{"formula": "Hf2RuPd", "sg": "Fm-3m, cubic", "xc": "r2SCAN meta-GGA", "L* value": 69, "CIELAB a*": 9, "b* value": 1, "metric chroma C*ab": 9}
{"formula": "CuSO4", "sg": "P21/m, monoclinic", "xc": "r²SCAN+U+rVV10", "magnetic moment [μ_B/atom]": 0.00}
{"formula": "LiTa3O8", "sg": "C2/c, monoclinic", "xc": "r2SCAN meta-GGA", "r2SCAN-calculated gap in the absence of spin-orbit effects [eV]": 3.93}
{"formula": "RbKAuI", "sg": "R3m, rhombohedral", "xc": "r²SCAN+rVV10", "effective mass of electrons [mₑ]": 0.57}